DFT results

formula, space group, case, method, remark, result
rhombohedral BiAlO3, R3c, "Cd substituting for Al, 1 in 8", DFT (PBEsol), -, total spin moment ms of the cell 0.997 μ_B; highest spin moment of any atom 0.158 μ_B
Ga4Se3S, P3m1, "carbon-on-gallium substitution (site 4 of 4), 1-in-16 doping, with +2% equibiaxial strain parallel to (0001)", PBE+D3(BJ), doubtful, substitution energy E_sub 4.80 eV
Al2InSb3, P1, "neutral indium vacancy (site 1 of 2), 24-atom supercell, elemental reference states", DFT (r2SCAN), doubtful, E_f 2.85 eV
WNb2, P-3m1, under +1% of biaxial strain in the (0001) plane ({111} on the underlying cubic axes), DFT (r2SCAN), -, average DOS within approximately ±0.4 eV of the Fermi level 0.899 states/eV per atom
TiZrHfN3, P3m1, "neutral zirconium vacancy, 24-atom supercell, elemental reference states", optB88-vdW, doubtful: it includes the strain energy of another functional's geometry, E_f 2.66 eV
Nb2SSe3, P3m1, "neutral niobium vacancy (next to 3 S and 3 Se), simulation box of 24 atoms", rev-vdW-DF2, doubtful, average DOS within approximately ±0.4 eV of the Fermi level 0.620 states/eV per atom
(1 0 0) rutile vanadium(IV) oxide surface, -, 11.5 Å thick film, PBE+U, -, total magnetic moment per atom 0.33 μB/atom
WSiC2, P63mc, -, PET-MAD-S 1.6 (machine-learned potential), -, ΔHf 0.23 eV atom⁻¹